Computed values

When Cu$_2$SbBr (P3m1, No. 156) is calculated with DFT (PBEsol), the density is 6.356 g/cm³, the mean distance to the nearest neighbour is 2.403 Å, the lattice constant a is 3.626 Å, the lattice constant c is 7.543 Å and the mean distance from the Cu site to its first shell of neighbours is 2.467 Å. We ran DFT (PBEsol) on Li$_2$HgBi (F$\bar{4}$3m, No. 216) and found that its density of states within about 0.2 eV of the Fermi level is 0.581 states/eV per atom and its mean Fermi velocity is 5.228 10⁵ m/s. When ordered CuAl$_{0.5}$Ga$_{0.5}$O$_2$ (P$\bar{3}$m1, No. 164) is calculated with DFT (PBEsol), the lowest optical phonon at the zone centre (negative if imaginary) is 61.22 cm⁻¹, the mean electronic relative permittivity is 5.787, the long-wavelength refractive index (mean over directions) is 2.406 and the birefringence (extraordinary less ordinary index) is -0.320. When Li$_2$AgBi (F$\bar{4}$3m, No. 216) is calculated with AM05, the calculated band gap is 0.00 eV. When ScBiFe$_2$O$_6$ (R3, No. 146) (ferromagnetically ordered) is calculated with DFT-LDA, the volume is 10.6 Å³/atom. When FeMnNi (P3m1, No. 156) is calculated with DFT (PBEsol), the energy of formation is 0.01 eV/atom. We ran HSE06@PBE on GaAlSe$_3$ (C2/m, No. 12) (pressure: 1 GPa) and found that its calculated band gap is 1.00 eV. We ran r2SCAN meta-GGA on SrIn$_2$Se$_4$ (Cccm, No. 66) and found that its density is 5.034 g/cm³, its mean distance to the nearest neighbour is 2.682 Å, its lattice constant a is 6.799 Å, its lattice constant b is 11.03 Å, its lattice constant c is 11.14 Å and its mean distance from the In site to its 4 nearest neighbours is 2.617 Å. When La$_2$ScTiO$_6$ (P4/mmm, No. 123) is calculated with DFT-LDA, the density of states within about 0.2 eV of the Fermi level is 0.383 states/eV per atom. When Sc$_5$C$_3$N (P6$_3$mc, No. 186) is calculated with MACE-MPA-0 (machine-learned potential), the volume is 15.2 Å³/atom. When ordered In$_{0.5}$Ga$_{0.5}$S (R3m, No. 160) ((0001)-plane biaxial strain: +2%, cell clamped out of plane) is calculated with PBE+D3(BJ) (remark: without LO-TO splitting), the top optical phonon is 310 cm-1. When LaTiAl$_2$O$_6$ (R32, No. 155) is calculated with DFT (PBE), the volume is 10.4 Å³/atom.